compound  case  method  remark  ¹⁷O QCC (C_Q) [MHz]  electric field gradient asymmetry parameter
amorphous InGaZnO4 (cooled at 270 K/ps)  O atom (bonded to 2 In, 1 Ga and 1 Zn; 3.44 Å from the defect) at interstitial H (charge -1; as a hydroxyl; nearest metals Zn at 2.3 Å, In at 2.5 Å, In at 2.6 Å, In at 2.7 Å and In at 2.9 Å)  r2SCAN  such values missed their lab check; a learned potential made the glass; metals trap two of the electrons, and in HSE06 such forms are almost never as stable as charge +1  5.02  0.24